Calculated properties

compound & space group & case & functional & remark & surface energy [J m-2] \\
\hline
TiMoSi4 & F222 & (110) surface, 8.2 Å film & GGA-PBEsol & doubtful: it includes the strain energy of another functional's geometry & 2.59 \\
GaSnTe$_{2}$ & No. 123 & (1 1 0) face, 6.1 Å film & r²SCAN & - & 0.14 \\
fct PtFe & - & (1 1 0) face, 7.6 Å film & MACE-MPA-0 (machine-learned potential) & - & 2.03 \\
ordered AlP$_{0.6}$As$_{0.4}$ & No. 160 & (11$\bar{2}$0) face, 5.9 Å film & GGA-PBEsol & - & 0.96 \\